First-principles data

Q: What does r2SCAN meta-GGA give for rhombohedral Cs3MoO3 in R-3?
A: The D_calc is 4.97 g/cc, the E_hull (compound itself excluded from the hull) is 36 meV per atom and the cohesive energy per atom is 4.00 eV/atom.

When NaMnO2 (Pmmn) is measured, the density is 4.2 g/cm³ (β).
Q: What does r²SCAN+U give for NaMnO2 in Pmmn?
A: The D_calc is 4.23 g/cc and the E_hull (compound itself excluded from the hull) is -68 meV per atom.

Q: What does r²SCAN+D3 give for Ir2TeI4 in Cm?
A: The D_calc is 7.81 g/cc and the E_hull (compound itself excluded from the hull) is 37 meV per atom.

Q: What does r2SCAN meta-GGA give for CaCu3Cr4O12 in Im-3?
A: The D_calc is 5.57 g/cc, the E_hull (compound itself excluded from the hull) is 24 meV per atom, the cohesive energy per atom is 4.99 eV/atom and the DOS at the Fermi level is 0.58 per eV per atom.

Task: estimate the r2SCAN meta-GGA result for cubic YNiSn in F-43m (NM calculation).
Answer: D_calc 6.76 g/cc, cohesive energy per atom 4.64 eV/atom and DOS at the Fermi level 1.35 per eV per atom

Q: What does r2SCAN meta-GGA give for tetragonal NbPtIn in P4/nmm?
A: The D_calc is 11.51 g/cc, the E_hull (compound itself excluded from the hull) is 231 meV per atom, the cohesive energy per atom is 5.16 eV/atom and the DOS at the Fermi level is 0.65 per eV per atom.

Task: estimate the r2SCAN meta-GGA result for NbNiPt in Ama2 (no spin).
Answer: D_calc 13.09 g/cc, cohesive energy per atom 6.10 eV/atom and DOS at the Fermi level 0.49 per eV per atom

Q: What does r2SCAN meta-GGA give for triclinic Cu2ZnTcO6 in P-1?
A: The D_calc is 4.73 g/cc, the E_hull (compound itself excluded from the hull) is 87 meV per atom and the cohesive energy per atom is 4.42 eV/atom.